Calculated properties

1. a-InGaZnO4 at a low density of 5.24 g/cm³, H atom (of a hydroxyl; nearest O at 0.969 and 2.25 Å; its O has In at 2.18 Å (which has 3 O), In at 2.38 Å (6 O), In at 2.42 Å (5 O)) at interstitial H (charge -1; as a hydroxyl; nearest metals Ga at 2.6 Å, In at 2.7 Å, In at 2.7 Å, In at 2.9 Å and Zn at 3.0 Å): LAK on r²SCAN geometries (remark: such values missed their lab check, which had only other elements; a learned potential made the glass; metals trap two of the electrons, and in HSE06 such forms are almost never as stable as charge +1; includes a lasting rearrangement of the glass) quadrupole coupling C_Q of ²H 0.289 MHz, field-gradient asymmetry η 0.04